Task: estimate the TASK result for SiGeSb₂Se₆ in R3.
Answer: calculated band gap 1.1 eV

Task: estimate the DFT (r2SCAN) result for a La atom occupying a Sr lattice site (next to 4 In and 3 Sn) in Sr₂InSn in P2₁/m (substitution level 1/16).
Answer: density of states within about 0.4 eV of the Fermi level 0.474 states/eV per atom